r2SCAN+rVV10 predicts that NbTeF2 (P6/mmm, hexagonal) has a formation enthalpy of -2.16 eV per atom.
r2SCAN gives thulium telluride (Tm7Te) (Cmcm, orthorhombic) (remark: 4f moments left out; the magnetic order is undecided) a maximum local magnetic moment of 0.12 μB, a μ_0M of 0.01 T, an absolute spin polarisation at the Fermi level of 11 % and an energetic preference for ferromagnetism over the lowest-lying alternative ordering of 3 meV per magnetic atom.
r2SCAN+DMFT at 600 K with a fixed double counting, paramagnetic gives lithium palladium telluride (Li23PdTe12) (P-4m2, tetragonal) (double counting: fixed, bands: r2scan, kelvin: 600) a DMFT gap in the paramagnetic phase of 0.0 eV, a mass enhancement m*/m from DFT+DMFT of 1.20, a linear specific-heat coefficient γ (DMFT, per f.u.) of 12.9 mJ/(mol K²), a largest long-lived local moment of the paramagnet along a single axis from dynamical mean-field theory of 0.20 μB and a highest DMFT-calculated instantaneous local moment along the quantization axis of 0.72 μB.
r2SCAN+rVV10 predicts that vanadium aluminum arsenide (V2AlAs3) (P63mc, hexagonal) has a V/N of 18.6 A^3/atom.
HSE06+D3 predicts that Ge5Se4S (C2/m) has a net magnetization of 0.00 μ_B/atom.
r2SCAN+rVV10 predicts that SbTe3 (C2, monoclinic) has a calculated density of 6.36 g cm⁻³, an E_hull (compound itself excluded from the hull) of 4 meV/atom, an E_coh per atom of 2.65 eV per atom and a DOS at the Fermi level of 0.00 per eV per atom.
r2SCAN gives yttrium chromium germanide (Y6CrGe) (Pmmn, orthorhombic) a maximum local magnetic moment of 4.03 μB, a μ_0M of 0.28 T, an absolute spin polarisation at the Fermi level of 25 % and an energetic preference for ferromagnetism over the lowest-lying alternative ordering of 167 meV per magnetic atom.
r2SCAN gives titanium silicide (Ti8Si) (R32, rhombohedral) a calculated density of 4.54 g cm⁻³, an E_hull (compound itself excluded from the hull) of 105 meV/atom, an E_coh per atom of 4.82 eV per atom and a DOS at the Fermi level of 0.66 per eV per atom.
PBEsol gives zirconium vanadium carbide (Zr3V3C) (Fd-3m, cubic) a calculated E_gap of 0.00 eV.
r2SCAN gives zinc rhodium oxide (Zn2RhO4) (Imma, orthorhombic) a maximum local magnetic moment of 0.45 μB, a μ_0M of 0.15 T and an energetic preference for ferromagnetism over the lowest-lying alternative ordering of 9 meV per magnetic atom.
r2SCAN predicts that tungsten ruthenium carbide (W2RuC) (P-6m2, hexagonal) has a V/N of 12.7 A^3/atom.
r2SCAN+U gives CaCu3GeTc3O12 (R-3) a calculated density of 6.38 g cm⁻³.
PBEsol+DMFT at 600 K with a fixed double counting gives spinel MgTi2S4 (Fd-3m, cubic) (double counting: fixed, bands: pbesol, kelvin: 600) a magnetic-ion share of the DMFT DOS at the gap edge where that share is smaller (0 if gapless or if a wide band sets the gap) of 0.00 %.
r2SCAN+rVV10 gives molybdenum manganese aluminum arsenide (MoMn3AlAs4) (P4/m, tetragonal) a calculated E_gap of 0.00 eV.
r2SCAN+U gives MnO2 (I41/amd) an elastic shear modulus of 100 GPa and an elastic modulus of 256 GPa.
r2SCAN gives ScMnCoSi2 (P4/nmm) a calculated density of 5.09 g cm⁻³, an E_hull (compound itself excluded from the hull) of 1 meV/atom, an E_coh per atom of 4.91 eV per atom and a DOS at the Fermi level of 0.41 per eV per atom.
r2SCAN gives the Zr-Co-Rh compound ZrCo5Rh4 (P4/m, tetragonal) a B_0 of 202 GPa.
r2SCAN gives SrNiC (C2/m) a calculated density of 4.81 g cm⁻³, an E_hull (compound itself excluded from the hull) of 40 meV/atom, an E_coh per atom of 4.80 eV per atom and a DOS at the Fermi level of 0.32 per eV per atom.
r2SCAN+U gives inverse trirutile V2WO6 a formation enthalpy of -2.42 eV per atom.
r2SCAN gives TaMoO4 (P2/c) a calculated density of 8.22 g cm⁻³ and an E_coh per atom of 6.65 eV per atom.
r2SCAN+rVV10 gives MoPNSe3 (Pmma) a maximum local magnetic moment of 0.62 μB, a μ_0M of 0.00 T, an absolute spin polarisation at the Fermi level of 0.00 % and an energetic preference for ferromagnetism over the lowest-lying alternative ordering of -32 meV per magnetic atom.
r2SCAN predicts that the Mo-Mn-Ru compound MoMn4Ru3 (P-6m2, hexagonal) has a B_0 of 171 GPa.
r2SCAN+U predicts that CoWO3(BO3) (P1, triclinic) has a formation enthalpy of -1.95 eV per atom.
r2SCAN gives the Y-Ag-In compound Y2AgIn2 (C2/m, monoclinic) a V/N of 25.5 A^3/atom.